Calculated properties

* otherwise H-passivated Si(001)-2×1 surface, reaction SiH2Cl2(g) → SiHCl2* + H* (dissociative adsorption; SiHCl2 goes to the Ge atom and H to the Si atom) at the two atoms of one dimer (bare Si and bare Ge), lateral cell area of 2.36 nm²: transition-state theory on HSE06-D3(BJ)//r2SCAN+rVV10 (remark: r2SCAN+rVV10 missed its lab check on barriers) log10 of the reaction rate per free site in s⁻¹ from the gas at 1 Torr and 400 °C 3.1, log10 of the reaction rate per free site in s⁻¹ from the gas at 1 Torr and 600 °C 2.7, log10 of the reaction rate per free site in s⁻¹ from the gas at 1 Torr and 800 °C 2.5, log10 of the reaction rate per free site in s⁻¹ from the gas at 1 Torr and 1000 °C 2.4, base-10 logarithm of the rate constant (s⁻¹) at 400 °C, with the adsorbed state as the initial state 10.7, base-10 logarithm of the rate constant (s⁻¹) at 600 °C, with the adsorbed state as the initial state 11.0
* clean Si(111)-2×2 with adatoms, reaction SiH3Cl(g) → SiH2Cl* + H* (dissociative adsorption; SiH2Cl goes to the Si rest atom and H to the Si adatom) at an adatom and the nearest rest atom (bare Si and bare Si), lateral cell size 1.54 nm²: transition-state theory on HSE06-D3(BJ)//r2SCAN+rVV10 (remark: r2SCAN+rVV10 missed its lab check on barriers) log10 of the reaction rate per free site (s⁻¹) from the gas phase at 1 Torr and 400 °C 1.3, log10 of the reaction rate per free site (s⁻¹) from the gas phase at 1 Torr and 600 °C 1.5, log10 of the reaction rate per free site (s⁻¹) from the gas phase at 1 Torr and 800 °C 1.6, log10 of the reaction rate per free site (s⁻¹) from the gas phase at 1 Torr and 1000 °C 1.8, log_10 k(400 °C) for barrier crossing by the adsorbed reactant (k in s⁻¹) 7.6, log_10 k(600 °C) for barrier crossing by the adsorbed reactant (k in s⁻¹) 8.4